DFT results

At the r2SCAN meta-GGA level, Pd7ZnAs2 in I4/mmm (remark: metallic, and in good metals electrons carry most of the heat) shows a K/μ of 3.42, a longitudinal speed of sound of 4.66 km s⁻¹, a shear wave velocity of 2.14 km s⁻¹, an average elastic wave velocity v_m of 2.41 km s⁻¹, a Debye temp. of 286 K and a minimum lattice contribution to the thermal conductivity of 0.79 W/m·K.
According to r2SCAN meta-GGA, L21 InTiAu2 (remark: metallic, and in good metals electrons carry most of the heat) has a K/μ of 4.65, a longitudinal speed of sound of 3.65 km s⁻¹, a shear wave velocity of 1.49 km s⁻¹, an average elastic wave velocity v_m of 1.69 km s⁻¹, a Debye temp. of 192 K and a minimum lattice contribution to the thermal conductivity of 0.54 W/m·K.
At the r2SCAN meta-GGA level, AlSc4Ge7 in No. 119 (remark: metallic, and in good metals electrons carry most of the heat) shows a K/μ of 1.40, a longitudinal speed of sound of 5.56 km s⁻¹, a shear wave velocity of 3.36 km s⁻¹, an average elastic wave velocity v_m of 3.72 km s⁻¹, a Debye temp. of 420 K and a minimum lattice contribution to the thermal conductivity of 0.98 W/m·K.
According to r2SCAN meta-GGA, BiSb3O9 in No. 11 has a K/μ of 1.67, a longitudinal speed of sound of 5.93 km s⁻¹, a shear wave velocity of 3.42 km s⁻¹, an average elastic wave velocity v_m of 3.80 km s⁻¹, a Debye temp. of 485 K and a minimum lattice contribution to the thermal conductivity of 1.3 W/m·K.
At the r2SCAN meta-GGA level, Sc4YS4 in No. 12 (remark: metallic, and in good metals electrons carry most of the heat) shows a K/μ of 1.93, a longitudinal speed of sound of 6.34 km s⁻¹, a shear wave velocity of 3.51 km s⁻¹, an average elastic wave velocity v_m of 3.91 km s⁻¹, a Debye temp. of 431 K and a minimum lattice contribution to the thermal conductivity of 1.0 W/m·K.
At the r2SCAN meta-GGA level, Zn2Rh4TiSi in No. 123 (remark: metallic, and in good metals electrons carry most of the heat) shows a K/μ of 2.60, a longitudinal speed of sound of 5.91 km s⁻¹, a shear wave velocity of 2.98 km s⁻¹, an average elastic wave velocity v_m of 3.34 km s⁻¹, a Debye temp. of 420 K and a minimum lattice contribution to the thermal conductivity of 1.2 W/m·K.
At the r²SCAN+rVV10 level, C12H12Br2CdN2 in C2/c shows a K/μ of 2.37, a longitudinal speed of sound of 3.32 km s⁻¹, a shear wave velocity of 1.72 km s⁻¹, an average elastic wave velocity v_m of 1.93 km s⁻¹, a Debye temp. of 258 K and a minimum lattice contribution to the thermal conductivity of 0.76 W/m·K.
According to r2SCAN meta-GGA, Ir6MgSi4 in No. 187 (remark: metallic, and in good metals electrons carry most of the heat) has a K/μ of 2.58, a longitudinal speed of sound of 5.34 km s⁻¹, a shear wave velocity of 2.70 km s⁻¹, an average elastic wave velocity v_m of 3.02 km s⁻¹, a Debye temp. of 371 K and a minimum lattice contribution to the thermal conductivity of 1.0 W/m·K.